First-principles data

## Zr4SeS3 [C2]
PBEsol results
energy relative to the composition-weighted average of ZrS and ZrSe in their I41md forms: 16.55 meV atom⁻¹